DFT results

rutile tin(IV) oxide, vacancy-assisted diffusion of substitutional yttrium on tin sites, net charge -5 by HSE06 (remark: r2SCAN's barrier changed by -0.40 eV from the smaller supercell to the larger, so it may not be converged in the cell's size; The guest and the vacancy have formal charges of one sign, so they may repel, and be kept together only by the definition; r2SCAN's value in the smaller cell, where this and the later corrections are taken, differs from the larger cell's by 0.40 eV; this method missed its lab check) → three-dimensional diffusion barrier 2.44 eV
zinc-blende aluminium arsenide, nickel diffusing interstitially, net charge 0 by HSE06 → three-dimensional diffusion barrier 0.48 eV
tetragonal Ru$_2$CoZrB [P4/mmm], ruthenium diffusing interstitially, path: the easiest by r2SCAN on a learned potential's paths → activation energy for migration 1.04 eV
orthorhombic Sc$_2$Te$_3$ (scandium sesquitelluride) [Fddd], tellurium vacancy diffusion, ion charge: -2, path: the easiest by HSE06 on a learned potential's paths → activation energy for migration 1.62 eV
rhombohedral yttrium oxide fluoride [R$\bar{3}$m], chromium diffusing interstitially, triply positive, unpaired electrons: 3 by HSE06 (remark: r2SCAN's barrier changed by +0.56 eV from the smaller supercell to the larger, so it may not be converged in the cell's size; In r2SCAN the search met a form with two or more host atoms on other elements' sites, 2.6 eV under the path's top) → energy barrier for migration within the (0 0 1) plane 3.20 eV
Ca2Ta2O7 [Fd-3m], Ca migration by the vacancy mechanism, charge: 2, path: the easiest by HSE06 on a learned potential's paths → activation energy for migration 2.05 eV
β-trisilicon tetranitride, silver diffusing interstitially, net charge 0, unpaired electrons: 1 by r2SCAN (remark: this method missed its lab check) → migration energy E$_m$ parallel to [0 0 1] 0.09 eV
TiO2 [P42/mnm], W migration by the interstitial mechanism, rutile, charge +6 by r2SCAN → energy barrier for migration within the (0 0 1) plane 1.41 eV, upper bound on the 3D migration barrier 1.94 eV
rock-salt rubidium bromide, rubidium vacancy diffusion, singly negative by HSE06 → barrier height for a single migration step of 4.90 Å (shortest jump length) 0.61 eV
4H-carborundum, aluminum diffusing interstitially, singly positive by r2SCAN (remark: this method missed its lab check) → (0 0 1) in-plane migration barrier 1.25 eV
InP [F-43m], Ru migration by the interstitial mechanism, zinc-blende, charge 0, unpaired electrons: 2 by HSE06 → three-dimensional migration energy 0.49 eV
SnO [P4/nmm], V migration by the interstitial mechanism, tetragonal, charge +3 by HSE06 (remark: The search reached its limit of time before it had tried every likely hop, so a lower path is likelier than usual; r2SCAN's barrier changed by +0.93 eV from the smaller supercell to the larger, so it may not be converged in the cell's size; The lowest form's or the saddle's largest moves, in the smaller cell and then in HSE06, add up to over 0.8 Å, so HSE06's value is less sure) → energy barrier for migration within the (0 0 1) plane 1.33 eV
wurtzite aluminium nitride, boron diffusing interstitially, singly negative, unpaired electrons: 2 by CCSD(T) embedded in RPA+ (remark: If the spin changes on the way, to 0 unpaired electrons, the barrier in r2SCAN could be as low as 0.70 eV; In HSE06 the form with 0 unpaired electrons is 0.08 eV lower, and its own barrier is 0.64 eV; The program warned of lost_moment; this method missed its lab check) → (0 0 1) in-plane migration barrier 1.96 eV
orthorhombic yttrium(III) fluoride, copper diffusing interstitially, singly positive by RPA+ on r2SCAN's orbitals (remark: this method missed its lab check) → migration energy E$_m$ parallel to [0 1 0] 0.72 eV
B3 beryllium monosulfide, beryllium vacancy diffusion, ion charge: 2, path: the easiest by r2SCAN on a learned potential's paths → activation energy for migration 1.65 eV
wurtzite zinc monoxide, iron diffusing interstitially, triply positive, unpaired electrons: 5 by r2SCAN (remark: In r2SCAN a form with the displaced host atom further from the guest, or the host further rearranged, lies up to 0.3 eV below the lowest compact form; this method missed its lab check) → (0 0 1) in-plane migration barrier 1.08 eV